DFT results

## As8Se3 (R-3m, no. 166), Br at the Se position (6-fold site), 1/12 substitution
PET-MAD-S 1.6 (machine-learned potential) results
remark: doubtful: it includes the strain energy of another functional's geometry
ΔE_sub: 0.03 eV